Calculated properties

Within HSE06, the Y(Zr)–Y(Hf) pair in HZO (space group Pc) (polar orthorhombic phase, Hf and Zr in alternate (001) planes, charge -1, spin 1/2, about C1 symmetry, nucleus: Zr with 7 O at 1.98 to 2.26 Å, 3.09 Å from the atom with the most spin) (remark: this charge is never the stable one; the isotropic part lacks core polarization) is found to have a ⁹¹Zr anisotropic hyperfine coupling constant b (A∥ = a + 2b) of -0.24 MHz.

Zr on Hf's site next to interstitial O in monoclinic HfO2 (space group P21/c) (charge +1, spin 1/2, about C1 symmetry, nucleus: Zr with 8 O at 2.10 to 2.29 Å, part of the defect, 2.18 Å from the atom with the most spin) was studied in PBEsol on HSE06 geometries (remark: this charge is never the stable one; the isotropic part lacks core polarization), where its ⁹¹Zr anisotropic hyperfine coupling constant b (A∥ = a + 2b) equals -0.20 MHz.

Within r²SCAN on HSE06 geometries, the Y(Zr)–Al(Si) pair in zircon-type ZrSiO4 (charge -1, spin 1/2, about Cs symmetry, nucleus: Zr with 8 O at 2.11 to 2.28 Å, 2.28 Å from the atom with the most spin) (remark: the isotropic part lacks core polarization; in a test radical the isotropic part was over 25% off the all-electron value) is found to have a ⁹¹Zr anisotropic hyperfine coupling constant b (A∥ = a + 2b) of 0.46 MHz.

The Zr(Al)–O(N) pair in wurtzite aluminum nitride (charge +1, spin 1/2, about Cs symmetry, nucleus: Zr with 4 N at 2.04 to 2.69 Å and 1 O at 2.20 Å, part of the defect and with the most spin) was studied in DD-PBE0 on HSE06 geometries (remark: hardly checked against measurements for such a metal; the orbital term is left out, and may be large; the isotropic part lacks core polarization), where its ⁹¹Zr anisotropic hyperfine coupling constant b (A∥ = a + 2b) equals 21.0 MHz.

Within DD-PBE0 on HSE06 geometries, the Sr(Zr)–N(O) pair in monoclinic zirconium dioxide (charge +2, spin 1/2, on the O site with 3 Zr at a mean 2.09 Å, about C1 symmetry, nucleus: Zr with 7 O at 2.01 to 2.35 Å, 3.15 Å from the atom with the most spin) (remark: the isotropic part lacks core polarization) is found to have a ⁹¹Zr anisotropic hyperfine coupling constant b (A∥ = a + 2b) of -2.28 MHz.